First-principles data

DFT-r2SCAN gives a three-N-backbonded Ga dangling bond plus OH near the interface between SiO2 and the polar faces of Al0.25Ga0.75N (Al0.25Ga0.75N side of interface 1 with SiO2 (Al0.25Ga0.75N(0001), metal polarity), distance 0.6 Å) (remark: one site in one model; the site was built around H, so may be tight; a lower structure may be missing; not checked against measurements) a binding energy (positive if bound) relative to a free OH radical, charge +1 before and after of 1.77 eV.
DFT-HSE06 gives a Si dangling bond (backed by three N) with added OH near the interface of Si3N4 on the polar faces of Al0.25Ga0.75N (1.0 Å into the amorphous Si3N4 from interface 2, the N face, (000-1), of Al0.25Ga0.75N against Si3N4) (remark: one site in one model; the site was built around H, so may be tight; a lower structure may be missing; not checked against measurements) a binding energy (positive if bound) relative to a free OH radical, charge 0 before and after of 5.54 eV, a binding energy of OH (positive for bound) referenced to the free OH radical, EF at the valence-band maximum of Al0.25Ga0.75N of 2.31 eV, a binding energy (positive if bound) relative to a free OH radical, Fermi level at mid-gap of Al0.25Ga0.75N of 4.17 eV and an Eb(OH) relative to the isolated OH radical, Eb > 0 if bound, EF = EC of Al0.25Ga0.75N of 5.26 eV.
DFT-r2SCAN predicts that a Ge dangling bond (backed by two Si and one Ge) with added OH near the interface of SiO2 on relaxed Si0.25Ge0.75(001) (0.9 Å from interface 1 on the Si0.25Ge0.75 side) (remark: one site in one model; the site was built around H, so may be tight; a lower structure may be missing; not checked against measurements) has a binding energy (positive if bound) relative to a free OH radical, charge 0 before and after of 3.99 eV, a binding energy of OH (positive for bound) referenced to the free OH radical, EF at the valence-band maximum of Si0.25Ge0.75 of 3.99 eV, a binding energy (positive if bound) relative to a free OH radical, Fermi level at mid-gap of Si0.25Ge0.75 of 3.77 eV and an Eb(OH) relative to the isolated OH radical, Eb > 0 if bound, EF = EC of Si0.25Ge0.75 of 3.53 eV.
DFT-HSE06 predicts that an As dangling bond (backed by two Ga and one In) with added OH near the interface of Al2O3 on In0.5Ga0.5As(110) (in In0.5Ga0.5As, 1.0 Å from interface 2 (lower (110) face of In0.5Ga0.5As, against Al2O3)) (remark: one site in one model; the site was built around H, so may be tight; a lower structure may be missing; the passivant also bonds to other atoms; not checked against measurements) has a binding energy (positive if bound) relative to a free OH radical, charge 0 before and after of 2.48 eV, a binding energy (positive if bound) relative to a free OH radical, charge -1 before and after of 1.03 eV, a binding energy of OH (positive for bound) referenced to the free OH radical, EF at the valence-band maximum of In0.5Ga0.5As of 2.36 eV, a binding energy (positive if bound) relative to a free OH radical, Fermi level at mid-gap of In0.5Ga0.5As of 2.10 eV and an Eb(OH) relative to the isolated OH radical, Eb > 0 if bound, EF = EC of In0.5Ga0.5As of 1.84 eV.
DFT-r2SCAN gives a Si dangling bond (backed by three C) with added OH near the interface of SiO2 on the polar faces of 4H-SiC (model 2) (at a depth of 0.8 Å in 4H-SiC, measured from interface 1 between its Si face (0001) and SiO2) (remark: one site in one model; the site was built around H, so may be tight; a lower structure may be missing; its depth differs with its charge; not checked against measurements) a binding energy (positive if bound) relative to a free OH radical, charge 0 before and after of 4.88 eV, a binding energy (positive if bound) relative to a free OH radical (Fermi level at the VBM of 4H-SiC) of 3.61 eV, a binding energy (positive if bound) relative to a free OH radical (Fermi level at mid-gap of 4H-SiC) of 4.88 eV and a binding energy (positive if bound) relative to a free OH radical (Fermi level at the CBM of 4H-SiC) of 4.79 eV.
DFT-HSE06 predicts that an In dangling bond (backed by two As and one O) with added OH near the interface of Al2O3 on In-terminated InAs(001) (in InAs, 0.5 Å from the lower cation-terminated InAs(001)/Al2O3 interface (no. 2)) (remark: one site in one model; the site was built around H, so may be tight; a lower structure may be missing; the passivant also bonds to other atoms; not checked against measurements) has a binding energy (positive if bound) relative to a free OH radical, charge 0 before and after of 3.98 eV.
DFT-r2SCAN predicts that near-interface Si dangling bond (Si_3 back-bonds) with added OH, Si2N2O on Si(001) (1.0 Å deep in Si, measured from interface 2) (remark: one site in one model; the site was built around H, so may be tight; a lower structure may be missing; its depth differs with its charge; not checked against measurements) has a binding energy (positive if bound) relative to a free OH radical, charge 0 before and after of 4.33 eV, a binding energy relative to the gas-phase OH radical (positive when bound), Fermi energy at the VBM of Si of 4.33 eV, a binding energy relative to an isolated OH radical (positive if bound), EF at the middle of the Si gap of 4.33 eV and a binding energy of OH relative to the free radical (positive = bound), Fermi energy at the Si conduction band edge of 4.24 eV.
DFT-HSE06 gives a Ga dangling bond (backed by two As and one O) with added OH near the interface of Al2O3 on Ga-terminated GaAs(001) (d = 0.7 Å into GaAs, measured from interface 1 (Al2O3 on the upper, cation-terminated (001) face of GaAs)) (remark: one site in one model; the site was built around H, so may be tight; a lower structure may be missing; the passivant also bonds to other atoms; its depth differs with its charge; not checked against measurements) a binding energy (positive if bound) relative to a free OH radical, charge 0 before and after of 4.72 eV, a binding energy of OH (positive for bound) referenced to the free OH radical, EF at the valence-band maximum of GaAs of 3.57 eV, a binding energy (positive if bound) relative to a free OH radical, Fermi level at mid-gap of GaAs of 4.19 eV and an Eb(OH) relative to the isolated OH radical, Eb > 0 if bound, EF = EC of GaAs of 4.58 eV.